DFT results

bare (111) face of copper, reaction Hf(NEtMe)4 → C12H31HfN4* + H* (by C-H scission; Hf(NEtMe)4 = tetrakis(ethylmethylamido)hafnium) at a full inhibitor layer of acetylacetone (enol) (bound by Hacac → C5H7O2* + ½ H2; 2.7 per nm²), 1.48 nm² cell, gas at 10 Pa
functional: transition-state theory on r²SCAN+rVV10
remark: not checked against measurements; a product has no bond to the surface, and might desorb; assumes that the H is carried off; the inhibitors move aside, over an unknown barrier; with estimated vibrations
log10 of the net rate per site in s⁻¹ at 150 °C, ignoring competing reactions: -10.1
log10 of the net rate per site in s⁻¹ at 250 °C, ignoring competing reactions: -9.0
log10 of the net rate per site in s⁻¹ at 350 °C, ignoring competing reactions: -8.2

gaseous Se(CF3)⁺, triplet, cation of: (trifluoromethyl)selenium
functional: PBE0-D3(BJ)//ωB97X-D3(BJ)
remark: the singlet is spin-contaminated, so the true gap is probably about twice this
triplet-to-singlet electronic energy change: 0.43 eV

amorphous mixed oxide of indium, gallium and zinc in the atomic proportions 10:1:1, O atom (neighbours In at 2.11 Å (which has 5 O), In at 2.23 Å (6 O), In at 2.25 Å (5 O), In at 2.42 Å (5 O); 2.62 Å from the defect) at an O vacancy (charge 0; the missing O was bonded to 3 In; nearest metals In at 1.8 Å, In at 1.8 Å, In at 3.0 Å, In at 3.2 Å and In at 3.5 Å), 1 eV broadening, energy scale calibrated to ZnO's measured peak
functional: LAK with a full core hole on r²SCAN geometries
remark: such values missed their lab check; a learned potential made the glass
oxygen K-edge XAS onset (0.25 Mb cross-section threshold): 531.03 eV
spectral centroid Ec of the oxygen K-edge absorption in the range 528 to 548 eV: 537.98 eV
position of the 1st of 3 absorption peaks at the O K edge: 533.0 eV
E_peak (O K-edge XAS, 2nd of 3 peaks): 535.7 eV
O K-edge absorption peak energy (3rd of 3 peaks): 537.9 eV

an isolated pair of neutral Ar and Co atoms, lowest electronic state found
functional: scalar-relativistic r²SCAN
energy spacing of the two most stable electronic configurations identified at an interatomic distance of 1.4 Å: 0.47 eV
energy spacing of the two most stable electronic configurations identified at an interatomic distance of 1.5 Å: 0.58 eV
energy spacing of the two most stable electronic configurations identified at an interatomic distance of 1.6 Å: 0.54 eV
energy spacing of the two most stable electronic configurations identified at an interatomic distance of 1.8 Å: 0.08 eV
energy spacing of the two most stable electronic configurations identified at an interatomic distance of 2 Å: 0.11 eV
energy spacing of the two most stable electronic configurations identified at an interatomic distance of 2.2 Å: 0.07 eV

AlH(CH3)2F* → AlH(CH3)2* + F* on the Al-terminated Al3Ta(110) surface
functional: RPBE//rev-vdW-DF2
intrinsic activation energy of the surface step, from the adsorbed reactant: 0.80 eV

t-phase ZrO2 (space group P42/nmc) with 12.5 cation% La and 12.5 cation% Nb, stress-free, one quasi-random Zr24La4Nb4O64 cell
functional: r²SCAN+rVV10
remark: the tetragonal cell is distorted, and is tetragonal only on average
mean Born effective charge on La atoms: 4.31 e
mean Born effective charge on Zr atoms: 5.47 e
mean Born effective charge on Nb atoms: 5.98 e
mean Born effective charge on O atoms: -2.70 e

epitaxial Fe strained to the in-plane lattice of Pd(111), 3 monolayers
functional: r²SCAN+rVV10
remark: the slab's magnetism may be an artefact
work function: 4.38 eV
minimum interatomic distance between the first monolayer and substrate Pd: 2.58 Å
mean Bader charge per first-layer atom: 0.30 e
surface-layer spin moment per atom, magnitude, from Hirshfeld analysis: 3.09 μB
εd − EF (top layer): -1.23 eV

gas-phase reaction cyclo[C(CCH2)CHCHCHCH] → cyclo[C(CCH)CHCHCHCH] + H
functional: a collision-limit estimate on ωB97M(2)//PBE0-D3(BJ) with Lindemann falloff
remark: not checked against measurements
decadic logarithm of the maximum rate coefficient in s⁻¹ at 300 °C in 100 Pa of N2: -14.1

CH2NH on the (110) surface of molybdenum
functional: rev-vdW-DF2
remark: this method missed its lab check on binding energies
harmonic ΔG_ads at 200 °C, 10 Pa: -1.37 eV
harmonic ΔG_ads at 300 °C, 10 Pa: -1.10 eV
harmonic ΔG_ads at 400 °C, 10 Pa: -0.84 eV

amorphous mixed oxide of indium, gallium and zinc in the atomic proportions 1:4:1, nearest metal to an H on metal at interstitial H (charge -1)
functional: LAK ΔSCF on r²SCAN geometries
remark: not checked against measurements; a learned potential made the glass; without the cell's charged background, about 0.2 eV higher per unit of positive charge; some sites include a lasting rearrangement of the glass; most sites probably have a lower form
average Ga 2p binding energy shift for 6 sites occupied by Ga, with respect to the Ga average in the defect-free film: -0.37 eV
Ga 2p XPS binding-energy shift from the element's average in the defect-free film (lowest of 6 sites occupied by Ga): -0.67 eV
highest gallium 2p binding-energy shift among the 6 sites occupied by gallium, with that element's mean in the defect-free film taken as zero: -0.17 eV

amorphous InGaZnO4, Ga atom (bonded to 4 O; 2.54 Å from the defect) at an O vacancy holding two H (charge +2; as one H on metal and a hydroxyl; the missing O was bonded to 3 In and 1 Ga; nearest metals In at 2.1 Å, In at 2.2 Å, Ga at 2.3 Å, In at 2.4 Å and Ga at 3.4 Å)
functional: LAK on r²SCAN geometries
remark: such values missed their lab check; a learned potential made the glass; the sign means little, as η is near 1
⁷¹Ga quadrupole coupling constant (C_Q): 20.8 MHz

gas-phase reaction SiH(OMe)3 → Si(OMe)3 + H
functional: a collision-limit estimate on ωB97M-V//PBE0-D3(BJ)
remark: not checked against measurements
maximum possible log10 k∞ at 200 °C, k∞ in s⁻¹: -29.0
maximum possible log10 k∞ at 300 °C, k∞ in s⁻¹: -21.0
maximum possible log10 k∞ at 400 °C, k∞ in s⁻¹: -15.4

silicon substituted on the hafnium site at the 180° domain wall on (100) in ferroelectric Pca2_1 Hf0.5Zr0.5O2, with the tetragonal pattern kept and the polar layers in register, cations ordered in planes that alternate along c, charge 0, defect at (0, 0, 0) of the non-polar parent's cell, one defect per 51 Å² of wall
functional: r²SCAN on r²SCAN+rVV10 geometries
remark: not checked against measurements; the defect partly reverses its neighbours; the wall slides freely from some places; the fixed cell favours places midway through a step; the wall is held partway through a step, so it depends on the defects' spacing
binding energy of the defect to the domain wall, positive for attraction: 0.288 eV

a-SiO2 surface with OH coverage of 4.1 nm⁻², etch step (*O)2SiCl2 + HCl(g) → (*O)SiCl3 + *OH (HCl breaking the Si-O back bond; once the site has reacted with 1 HCl), at the Si that starts bonded to O at 1.60, O at 1.61, Cl at 2.03 and Cl at 2.04 Å, whose 1.61 Å bond breaks, 1.45 nm² cell
functional: r²SCAN+rVV10
remark: one patch of a glass that a learned potential made; one site of one small amorphous model; the surface is metastable, as it has a lower form
zero-point energy term ΔZPE in the reaction barrier from the adsorbed state: -0.02 eV
change in zero-point energy from the separated reactants to the transition state: 0.03 eV
ΔZPE_ads (before reaction): 0.05 eV
vibrational zero-point correction to the product energy with respect to the infinitely separated reactants: 0.12 eV

clean (11-20) surface of GaN, reaction Sc (adatom) + Ga (top layer) → Sc (top layer) + Ga (adatom) (incorporation of an adatom), 1.14 nm² cell
functional: rev-vdW-DF2//r²SCAN+rVV10
remark: not checked against measurements; includes a rearrangement of the surface
ΔE_inc (negative if favourable): -2.07 eV

reaction Rh(EtCp)(CO)2* + O* → Rh(cyclo[C(CHCH3)CHCHCHCH])(CO)2* + OH* on Rh(111)
functional: RPBE//rev-vdW-DF2
remark: the barrier may be too low, as DFT didn't follow the whole path
activation energy Ea (reference: reactants adsorbed separately): 1.02 eV